Calculations on the V-Pd-Zn-Cd compound V₃Pd₆Zn₂Cd (Cmmm) with r2SCAN+SOC (remark: doubtful: it includes the strain energy of another functional's geometry) yield an energy of mixing from VPd2Zn and VPd2Cd in the P4/mmm structure of 14.74 meV/atom.